Task: estimate the HSE06 on r2SCAN geometries result for an In atom (neighbours O at 2.11, 2.12, 2.15, 2.16 and 2.21 Å; nearest metal Ga at 3.00 Å; 5.48 Å from the defect) at an O vacancy holding one H (charge 0; as H on metal; the missing O was bonded to 2 In and 1 Zn; nearest metals In at 1.6 Å, Zn at 2.4 Å, In at 2.4 Å, Ga at 3.0 Å and In at 3.7 Å) in reduced-density amorphous InGaZnO₄ (ρ = 4.75 g cm⁻³) (remark: not checked against measurements; a learned potential made the glass; it may ionize in a larger cell; this method's Ga and In couplings were 30 to 70% too small in two measured radicals; the isotropic part lacks core polarization; this form is never the stable one in HSE06).
Answer: isotropic ¹¹⁵In hyperfine coupling 134 MHz, principal ¹¹⁵In hyperfine value (smallest in size) 131 MHz, principal ¹¹⁵In hyperfine value (middle in size) 131 MHz and principal ¹¹⁵In hyperfine value (largest in size) 141 MHz